crystal & space group & case & functional & volume [Å³ per atom] \\
\hline
ScGe₂TaO₆ & Fm-3m & at 1.5 GPa & PBE & 13.0 \\
ZrSiSe₄ & P-4m2 & at 4 GPa & PBEsol & 21.2 \\